DFT results

With r²SCAN+rVV10, we obtain for a loss peak (mostly the O-H stretch of weakly hydrogen-bonded OH bonded to Si) in the infrared difference spectrum (after less before, reacting groups only, field normal to the surface, 20 cm-1 line width) of the step O-SiH3* + H2O → O-SiH2(OH)* + H2 (earlier: SiH3(NiPr2) binds at O-H and loses NiPr2 as HNiPr2) on α-cristobalite SiO2(101) with 4.9 single silanols per nm² (1.6 nm² cell) (remark: not checked against measurements; the product may have lower forms) a lost infrared intensity, normalised to one cell and quoted for a single line of matching height of 44 km/mol.